DFT results

Compound; System; Method; Remark; Result
β-Si3N4(0001) with 6.0 NH2 and 6.0 NH per nm², then modified (added HCl: 0.7 per nm²); recoil ejection of Cl from the surface, kick along the outward normal to the Cl atom, which has no covalent bonds to the surface and is outermost, 1.50 nm² cell at 0 K, one trajectory after a recoil of 5.736 eV; r²SCAN molecular dynamics; -; "magnetic moment within the Cl's atomic spheres (at 10.3 fs) 0.00 μB; magnetic moment within the Cl's atomic spheres (at 19.3 fs) 0.00 μB; magnetic moment within the Cl's atomic spheres (at 28.3 fs) 0.00 μB; magnetic moment within the Cl's atomic spheres (at 38.8 fs) 0.00 μB; magnetic moment within the Cl's atomic spheres (at 49.3 fs) 0.00 μB"
Cl/TiN(100) at a coverage of 11.2 atoms/nm² on the initially bare surface; recoil ejection of Cl from the surface, T = 0 K, cell area A = 0.71 nm², E_recoil = 3.312 eV, outward and ⊥ surface, outermost Cl bound to 1 surface Ti, single trajectory; r²SCAN molecular dynamics; the fragment may still share charge with the slab where its flight was stopped; "magnetic moment within the Cl's atomic spheres (at 14.25 fs) 0.00 μB; magnetic moment within the Cl's atomic spheres (at 27.6 fs) 0.00 μB; magnetic moment within the Cl's atomic spheres (at 47.24 fs) 0.24 μB; magnetic moment within the Cl's atomic spheres (at 72.51 fs) 0.38 μB"
chlorinated monoclinic HfO2(-111), with 2.3 terminal Cl and 6.9 bridging Cl per nm²; recoil ejection of Cl from the surface, kick 25° from the outward normal at a random open azimuth to the Cl atom, which has 1 Cl-Hf bond to the surface and is outermost, 1.31 nm² cell at 0 K, one trajectory after a recoil of 6.091 eV; r²SCAN molecular dynamics; the fragment may still share charge with the slab where its flight was stopped; "magnetic moment within the Cl's atomic spheres (at 10.93 fs) 0.00 μB; magnetic moment within the Cl's atomic spheres (at 21.52 fs) 0.00 μB; magnetic moment within the Cl's atomic spheres (at 35.42 fs) 0.00 μB; magnetic moment within the Cl's atomic spheres (at 48.72 fs) 0.00 μB; magnetic moment within the Cl's atomic spheres (at 65.76 fs) 0.00 μB; magnetic moment within the Cl's atomic spheres (at 83.97 fs) 0.26 μB"
α-cristobalite SiO2(101) with 4.9 single silanols per nm², then modified (added HCl: 1.2 per nm²); recoil ejection of Cl from the surface, kick along the outward normal to the Cl atom, which has no covalent bonds to the surface and is outermost, 1.63 nm² cell at 0 K, one trajectory after a recoil of 6.161 eV; r²SCAN molecular dynamics; -; "magnetic moment within the Cl's atomic spheres (at 8.8 fs) 0.00 μB; magnetic moment within the Cl's atomic spheres (at 19.3 fs) 0.00 μB; magnetic moment within the Cl's atomic spheres (at 28.3 fs) 0.00 μB; magnetic moment within the Cl's atomic spheres (at 38.8 fs) 0.00 μB; magnetic moment within the Cl's atomic spheres (at 49.3 fs) 0.00 μB; magnetic moment within the Cl's atomic spheres (at 61.3 fs) 0.00 μB"
(100) face of silicon, 2×1 reconstructed and covered with one hydrogen per dimer atom, after 6.8 hydrogen atoms per square nanometer are swapped for chlorine; recoil ejection of Cl from the surface, T = 0 K, cell area A = 1.18 nm², E_recoil = 5.111 eV, outward and ⊥ surface, outermost Cl bound to 1 surface Si, single trajectory; r²SCAN molecular dynamics; -; "magnetic moment within the Cl's atomic spheres (at 10.13 fs) 0.00 μB; magnetic moment within the Cl's atomic spheres (at 22.51 fs) 0.00 μB; magnetic moment within the Cl's atomic spheres (at 38.02 fs) 0.00 μB; magnetic moment within the Cl's atomic spheres (at 58.61 fs) 0.41 μB; magnetic moment within the Cl's atomic spheres (at 82.46 fs) 0.50 μB"
pristine Cu(110) after an uptake of 2.8 Cl atoms nm⁻²; recoil ejection of Cl from the surface, single trajectory, topmost Cl bonded to 2 Cu atoms of the slab and given 4.061 eV of kinetic energy along the outward normal, 0.72 nm² supercell, T = 0 K; r²SCAN molecular dynamics; -; "magnetic moment within the Cl's atomic spheres (at 13 fs) 0.00 μB; magnetic moment within the Cl's atomic spheres (at 24.46 fs) 0.00 μB; magnetic moment within the Cl's atomic spheres (at 41.22 fs) 0.00 μB; magnetic moment within the Cl's atomic spheres (at 62.52 fs) 0.00 μB; magnetic moment within the Cl's atomic spheres (at 84.13 fs) 0.00 μB; magnetic moment within the Cl's atomic spheres (at 115.39 fs) 0.00 μB"
Si0.5Ge0.5(100)-(2×1), with one Cl on each dimer atom; recoil ejection of Cl from the surface, kick 25° from the outward normal at a random open azimuth to the Cl atom, which has 1 Cl-Ge bond to the surface and is outermost, 1.22 nm² cell at 0 K, one trajectory after a recoil of 4.577 eV; r²SCAN molecular dynamics; -; "magnetic moment within the Cl's atomic spheres (at 12.35 fs) 0.00 μB; magnetic moment within the Cl's atomic spheres (at 27.36 fs) 0.00 μB; magnetic moment within the Cl's atomic spheres (at 45.75 fs) 0.00 μB; magnetic moment within the Cl's atomic spheres (at 72.04 fs) 0.45 μB; magnetic moment within the Cl's atomic spheres (at 102.73 fs) 0.51 μB; magnetic moment within the Cl's atomic spheres (at 142.47 fs) 0.53 μB"
pristine Ru(0001) after an uptake of 11.9 Cl atoms nm⁻²; recoil ejection of Cl from the surface, T = 0 K, cell area A = 0.76 nm², E_recoil = 2.976 eV, outward and ⊥ surface, outermost Cl bound to 1 surface Ru, single trajectory; r²SCAN molecular dynamics; -; "magnetic moment within the Cl's atomic spheres (at 14.65 fs) 0.00 μB; magnetic moment within the Cl's atomic spheres (at 28.03 fs) 0.00 μB; magnetic moment within the Cl's atomic spheres (at 47.21 fs) 0.00 μB; magnetic moment within the Cl's atomic spheres (at 71.15 fs) 0.28 μB; magnetic moment within the Cl's atomic spheres (at 97.94 fs) 0.38 μB"